Computed values

loss of one I atom from adsorbed Ti(NH)I3 to the N/Ti-terminated TiN(100) surface, leaving Ti(NH)I2* and I* by harmonic transition-state theory on RPBE//rev-vdW-DF2 → log10 of the forward rate coefficient in s⁻¹ at 200 °C 8.7, log10 of the forward rate coefficient in s⁻¹ at 300 °C 9.4, log10 of the forward rate coefficient in s⁻¹ at 400 °C 9.9, log10 of the reverse rate coefficient in s⁻¹ per surface site at 300 °C, for unit coverages of the reacting species 8.9
InGaZnO4 (amorphous, quench rate = 3 K/ps), O atom (bonded to 3 In and 1 Zn; to 3 In without the defect; 3.69 Å from the defect) at an O vacancy holding one H (charge -1; as H on metal; the missing O was bonded to 1 In, 1 Ga and 2 Zn; nearest metals Zn at 1.6 Å, Zn at 1.9 Å, Ga at 2.2 Å, In at 2.6 Å and Ga at 3.0 Å) by LAK on r²SCAN geometries (remark: such values missed their lab check; a learned potential made the glass; metals trap two of the electrons, and in HSE06 such forms are almost never as stable as charge +1) → ¹⁷O C_Q 1.78 MHz
bixbyite dysprosium(III) oxide, N on the O site by DD-RSH-CAM (remark: a further charge may be stable; this method missed its lab check) → most positive stable charge state 3 e, lowest stable net charge -1 e
the gas-phase reaction InMe2(OiPr) + H2O → InMe2(OH) + iPrOH by r²SCAN-D4//PBE0-D3(BJ) (remark: not checked against measurements) → enthalpy of reaction at 298 K 1.9 kJ/mol
a-In–Ga–Zn–O with cation ratio In:Ga:Zn = 2:1:2, O atom (bonded to 2 In and 1 Ga; 3.92 Å from the defect) at interstitial H (charge -1; as H on metal; nearest metals In at 1.8 Å, Zn at 1.8 Å, In at 3.0 Å, Zn at 3.1 Å and Zn at 3.2 Å) by r2SCAN (remark: such values missed their lab check; a learned potential made the glass; usually not the lowest form at this charge) → ¹⁷O C_Q 5.33 MHz, electric field gradient asymmetry parameter 0.64
otherwise H-passivated Si(001)-2×1 surface, reaction SiH2CH3* + H* → SiH2* + CH4(g) (elimination from an adsorbed fragment; the group's CH3 leaves with the other site's H) at the two atoms of one dimer (Si-SiH2CH3 and Si-H), 2.36 nm² cell by ωB97M-V//r²SCAN+rVV10 (remark: not checked against measurements; the path's product lies well above the lowest) → reaction energy to the separated products 2.46 eV, ΔE(ads. products), pre-desorption reaction energy 2.35 eV, energy required to desorb the gaseous product 0.11 eV
Mo((CH3)3CN)2(N(CH3)2)2(NH) adsorbed on Mo/N-terminated β-Mo2N(001) by optB88-vdW//rev-vdW-DF2 (remark: the same calculation in rev-vdW-DF2 missed its lab check) → formation energy w.r.t. Mo(s) + CH4(g) + NH3(g) + H2(g) 5.00 eV
reaction WH(Cp)* → WH* + (Cp)* on W(110) by rev-vdW-DF2 (remark: this method puts whole depositions too far uphill) → reaction energy E_rxn, non-interacting separate adsorbates 0.42 eV
beta-Si3N4 (0001) with 6.0 OH and 6.0 NH groups per nm², reaction O-H* + HfCp2Me2 → O-Hf(C5H5)2Me* + CH4 (HfCp2Me2 = bis(cyclopentadienyl)dimethylhafnium), 1.50 nm² cell, gas at 10 Pa by transition-state theory on optB88-vdW//r²SCAN+rVV10 (remark: not checked against measurements; the slab has a lower form) → Arrhenius activation energy for product desorption into the gas phase at 250 °C 0.14 eV, log10 k_des (k_des in s⁻¹) for the gaseous product at 250 °C 11.9
Ga2O3 in the amorphous phase, Ga atom (bonded to 5 O at 1.85 to 2.24 Å), defect-free, quenched sample 4 by HSE06 on r²SCAN geometries (remark: such values missed their lab check; a learned potential made the glass) → gallium-71 quadrupolar coupling C_Q 14.7 MHz
isolated system of one neutral titanium atom and one neutral indium atom, lowest electronic state found, relative to the separate atoms by scalar-relativistic Hartree-Fock (remark: not checked against measurements) → interatomic potential at 0.25 Å 11036.5 eV, interatomic potential at 0.3 Å 7177.7 eV, interatomic potential at 0.35 Å 4833.8 eV, interatomic potential at 0.4 Å 3387.3 eV, interatomic potential at 0.45 Å 2450.9 eV, interatomic potential at 0.5 Å 1825.4 eV
m-hafnium dioxide, interstitial Mo, charge +2, spin 1, about Ci symmetry, nucleus: Hf with 7 O at 2.05 to 2.30 Å and 1 Mo at 2.56 Å, 2.56 Å from the atom with the most spin, mean of 2 alike by PBEsol on HSE06 geometries (remark: the ground state is unsure) → net unpaired spin inside the atomic Voronoi polyhedron -0.009 electrons
MoOCl4 adsorbed on the clean Co(0001) surface, coverage 1.19 per nm², intact by r²SCAN+rVV10 (remark: at best metastable, as a reacted form is lower in r2SCAN+rVV10) → Bader charge on the adsorbate (net, positive for electron loss) -1.67 e, adsorption-induced work function change 0.39 eV, adsorbate spin magnetic moment from Hirshfeld partitioning (absolute value) 1.47 μB
diamond-cubic germanium (Fd-3m), substitutional Sn, neutral by r2SCAN → off-centre shift of tin relative to the lattice site 0.00 Å
reactant complex of the gas-phase oxidative addition Rh(acac) + HI → RhH(acac)I, triplet; acac: acetylacetonate by ωB97X-D3(BJ) (remark: a ground state's spin is unsure) → entropy relative to the separated reactants at 298 K and 1 bar -131.0 J/(mol K)
amorphous SiO2 with 4.1 OH per nm², inhibitor layer of imidazole (bound by imidazole → imidazole*), 1.45 nm² cell by optB88-vdW//r²SCAN+rVV10 (remark: r2SCAN+rVV10 missed its lab check on layers' densities and losses; one patch of a glass that a learned potential made; the slab has a lower form; this layer may not form) → reaction energy per additional molecule on increasing the coverage from 4.1 to 4.8 nm⁻² -0.90 eV, reaction energy per additional molecule on increasing the coverage from 4.8 to 5.5 nm⁻² -0.05 eV